Calculated properties

We ran HSE06 hybrid DFT on In11Sb3O24 in P1 and found that its calculated VBM–CBM gap is 2.65 eV.

When Ag4Li9 in Fmm2 is calculated with r2SCAN meta-GGA, the bulk modulus B is 31 GPa.

When a (11-20)-oriented surface of Ga4HgAs4S in R3m is calculated with r²SCAN+rVV10, the semilocal electron affinity χ = E_vac − E_C is 4.52 eV and the depth of the valence band maximum below the vacuum level in semilocal DFT is 5.26 eV.

When Na4TeO5 in P-1 is calculated with r²SCAN+rVV10, the enthalpy of formation is -1.77 eV/atom.

We ran r2SCAN meta-GGA on WAlB in Cmcm and found that its bulk modulus B is 245 GPa.

When Hf3C2N in P-3m1 is calculated with GGA-PBEsol, the net spin moment is 0.00 μ_B/atom.

We ran an optimally tuned hybrid (PBE-based, with a spin-orbit correction) on Na3ScBr6 in P-31c and found that its calculated band gap indirectness (E_dir − E_g) from the optimally tuned hybrid is 0.02 eV.

We ran HSE06 hybrid DFT on Nb2Mn2Mg2O9 in P-3c1 and found that its enthalpy of formation is -2.61 eV/atom.

We ran r²SCAN+rVV10 on BiSn3In in P21/m and found that its enthalpy of formation is 0.11 eV/atom.

When a (0 0 1)-oriented surface of BiSb3Se6 in P21/m is calculated with r²SCAN+rVV10, the surface energy γ is 0.24 J/m2.

We ran HSEsol on ordered RbK0.125Na1.875SbSe4 in I-4 and found that its calculated VBM–CBM gap is 2.57 eV.

We ran G₀W₀@r²SCAN (with r²SCAN's spin-orbit coupling added) on Bi2SrO6 in P-31m and found that its smallest vertical gap minus band gap by single-shot GW including spin-orbit effects is 0.19 eV.

When tungsten dinitride in P6422 is calculated with HSE06 hybrid DFT, the calculated VBM–CBM gap is 1.62 eV.

When a (10-10)-oriented surface of MnTiAs2 in P-3m1 is calculated with r2SCAN meta-GGA, the surface energy γ is 1.07 J/m2.

We ran r2SCAN meta-GGA on Sn7Ti3O20 in Cmmm and found that its ε_∞ (r2SCAN) is 4.77.

When Pt3GaB in R32 is calculated with r2SCAN meta-GGA, the rigidity modulus is 35 GPa and the Young's modulus E is 98 GPa.

When NiTi2B2 in P4/mbm is calculated with r2SCAN meta-GGA, the bulk modulus B is 227 GPa.

When PdTe5 in P-3m1 is calculated with r2SCAN meta-GGA, the mass density is 7.19 g/cm3, the energy above the convex hull of competing phases is 67 meV atom⁻¹, the atomisation energy per atom is 2.68 eV/atom and the total density of states (TDOS) at E_F is 0.39 per eV per atom.

We ran r2SCAN meta-GGA on a (1 1 2)-oriented surface of Ga15ScAg16Se24S8 in P1 and found that its surface energy γ is 0.52 J/m2.

We ran r2SCAN meta-GGA on a (0 1 1)-oriented surface of Zn6Ni6Sc in Immm (no spin) and found that its surface energy γ is 1.63 J/m2.

When Al8In24AsP31 in R3m is calculated with r²SCANh, the enthalpy of formation is -0.48 eV/atom.

When Co8MnRh15S32 in R-3m is calculated with r2SCAN meta-GGA, the atomic volume is 16.9 Å^3/atom.

We ran r²SCAN+rVV10 on WNa4O5 in P-1 and found that its rigidity modulus is 51 GPa and its Young's modulus E is 125 GPa.

We ran r2SCAN meta-GGA on PdMn5 in Cmmm and found that its enthalpy of formation is -0.17 eV/atom.